First-principles data

Task: estimate the PBEsol ΔSCF on r2SCAN+rVV10 geometries result for a surface Ru atom (bonded to H and 9 Ru, and to 2 C of the adsorbate; 0.1 Å above the adsorbate-free surface's top heavy atom) beside intact adsorbed Ru(acac)3 on uncovered (0001) face of ruthenium (adsorbed at a surface density of 0.63 × 10¹⁴ per cm²) (remark: its lab check passed, but had no case like this; partly dissociated, with a bond stretched by over 18%).
Answer: core-level Ru 3d5/2 binding energy (from the Fermi level, calibrated to one measured line) 279.73 eV and core-level Ru 3d5/2 binding-energy shift (relative to the substrate's own line) -0.27 eV

Q: What does PBEsol ΔSCF on r2SCAN+rVV10 geometries give for a Ru atom (bonded to H and 6 C, and to 3 Rh of the surface) of intact adsorbed Ru(EtCp)2 on uncovered (111) face of rhodium (adsorbed at a surface density of 1.01 × 10¹⁴ per cm²) (remark: its lab check passed, but had no case like this; partly dissociated, with a bond stretched by over 18%; its calibration, in a metal, may not carry over; less sure for a transition metal in a compound)?
A: The core-level Ru 3d5/2 binding energy (from the Fermi level, calibrated to one measured line) is 279.65 eV.